Simulation summary

| Compound | Space group | System | Functional | Remark | Result |
|---|---|---|---|---|---|
| Ta3MoGa2C2 | P3m1 | - | r²SCAN | - | lattice constant a 3.116 Å; unit-cell edge length c 13.29 Å |
| LaNiIn (10-10) | P-62m | 19.2-Å-thick slab | r²SCAN | - | γ_surf 1.1 J/m2 |
| CuS2 | R-3m | (11-20) surface, 12.7 Å film | r²SCAN | - | mean distance to the closest neighbouring atom 2.141 Å; distance between the top and bottom atomic planes of the slab 10.99 Å; shortest interatomic distance 2.019 Å |
| ordered NbAs0.375P0.625 | Amm2 | neutral niobium vacancy (V_Nb) (site 6 of 6), relative to the pure elements, supercell of 32 atoms | OFR2 | doubtful: it includes the strain energy of another functional's geometry | ΔE_f 4.1 eV |
| 6R-tantalum(IV) sulfide | - | nickel dopant on a tantalum site (Ni_Ta) (site 2 of 2), 1 in every 8 substituted | TM | doubtful: it includes the strain energy of another functional's geometry | substitutional energy 3.3 eV |
| RhCo2 | P4/nmm | - | SevenNet-l3i5 (machine-learned potential) | - | heat of formation 0.0 eV atom⁻¹ |
| ZrTaC | C2/m | - | r²SCAN+SOC | - | volume per atom 15 Å³/atom |
| LaCrO4 | P21/c | N substituting for O (site 1 of 4), 1 in 16 | r²SCAN | - | lattice constant a 6.661 Å; b lattice parameter 7.254 Å; unit-cell edge length c 8.386 Å; mean shortest interatomic distance from the doping site 1.602 Å; volume change per atom 0.330 % |
| HfTi2Se6 | P-31m | sheet, 1 layer | GAM | - | electron work function 5.1 eV |
| ScPt2In (110) | P4/mmm | 17.0-Å-thick slab | GGA-PBEsol | - | computed bandgap energy 0.0 eV |
| LiBiF4 | I41/a | chlorine dopant on a fluorine site (Cl_F), 1 in every 16 substituted | DD-r²SCANH | - | computed max. energy gap near E_F 7.883 eV; computed HOMO-LUMO energy gap ΔE_HL 7.883 eV |
| Zr2Ga (10-10) | P63/mmc | 4.2-Å-thick slab | HSE | - | density of states within about 0.2 eV of the Fermi energy 1.218 states/eV per atom |
| SrCa2Au | P4mm | - | r²SCAN+SOC | doubtful: it includes the strain energy of another functional's geometry | heat of formation -0.4 eV atom⁻¹ |
| InNbO4 | P2/c | (010) surface, 17.4 Å film | GGA-PBEsol | - | computed bandgap energy 3.2 eV |
| Zr12In2BiSb | Fm-3 | - | optB88-vdW | - | density of states within about 0.4 eV of the Fermi energy 1.233 states/eV per atom |
| Mg4IrRh3 | R-3m | - | OFR2 | - | density of states within about 0.2 eV of the Fermi energy 0.718 states/eV per atom |
| Ba2InO4 | I4/mmm | - | SevenNet-l3i5 (machine-learned potential) | - | elastic tensor component C44 33.68 GPa; Voigt-Reuss-Hill Poisson ratio ν_VRH 0.308; polycrystalline P-wave velocity 4.692 km/s; shear sound speed (polycrystalline) 2.469 km/s; Debye temperature from elastic constants 314.3 K |
| MoCrC2 | P-3m1 | neutral Cr vacancy (site 2 of 2), 32-atom cell, from the pure elements | r²SCAN+rVV10 | - | ΔE_f 4.4 eV |
| KTlAu2Te2 | P-3m1 | (11-20) surface, 11.6 Å film | r²SCAN+SOC | - | ionisation energy 4.5 eV |
| TiW2Mn (110) | F-43m | 6.5-Å-thick slab | BLYP | doubtful: it includes the strain energy of another functional's geometry | γ_surf 2.3 J/m2 |
| Ti6InBi | Amm2 | neutral bismuth vacancy (V_Bi), 32-atom simulation cell | SCAN | doubtful: the average over energy may be far from the value at the Fermi level itself, and can even change the other way | density of states within about 0.4 eV of the Fermi energy 1.274 states/eV per atom |
| purple plague (AuAl2) | Fm-3m | Ta substituting for Al, 1 in 32 | GGA-PBEsol | doubtful | density of states within about 0.4 eV of the Fermi energy 0.339 states/eV per atom |
| Ca2NF | Fd-3m | (001) surface, 12.3 Å film | r²SCAN+D3(BJ) | - | γ_surf 0.9 J/m2 |
| Y2PtNi3Si4 | P-4m2 | neutral Y vacancy, 30-atom cell, from the pure elements | MACE-MPA-0 (machine-learned potential) | - | ΔE_f 4.2 eV |